First-principles data

P3 W2 (space group No. 12) was studied in PBEsol, where its volume per atom equals 15 A^3/atom.